compound & space group & method & average volume per atom [Å^3/atom] \\
\hline
Mg2CdWTe6 & Pmmn & DFT-PBEsol & 31.6 \\